First-principles data

Calculations on Fr5BrClI3 in P1 (P1 order with 40% unlike pairs) with DFT (r2SCAN) yield a mean electron effective mass of 0.34 m_e.
With hybrid DFT (HSE06), we obtain for CdZrSi2O7 in C2 (-4.5% uniaxial strain along [100]) a mean electron effective mass of 0.55 m_e.